DFT results

Ta3NbS8 [R-3m, no. 166] by HSE06+D3(BJ) (remark: doubtful: it includes the strain energy of another functional's geometry) => TaS2–NbS2 mixing energy (R-3m endmembers as reference) -2.179 meV/atom